Calculated properties

* CrPtO₂ [C2/m, no. 12], +2% biaxial strain in the (010) plane: PBEsol net magnetic moment μ 0.00 μB/atom
* V₃ReS₆Se₂ [P3m1, no. 156], on the lattice of Mo3ReS6Se2: PBE+D3(BJ) net magnetic moment μ 0.17 μB/atom
* V₆Mn₇Ga₁₃ [R3̄m, no. 166]: PBE net magnetic moment μ 0.20 μB/atom
* AuFeMn₂O₆ [R3, no. 146]: r2SCAN net magnetic moment μ 0.10 μB/atom
* TiTaO₄ [I4̄m2, no. 119], +3% uniaxial strain along [100]: LDA net magnetic moment μ 0.08 μB/atom
* LiCrOF₃ [P2₁, no. 4]: PBE+U net magnetic moment μ 0.33 μB/atom
* Hf₂TiVO₈ [Pm, no. 6]: PBEsol net magnetic moment μ 0.08 μB/atom
* CoNi₂Al₃ [P4/mmm, no. 123], +2% biaxial strain in the (001) plane, other dimensions held: WC net magnetic moment μ 0.07 μB/atom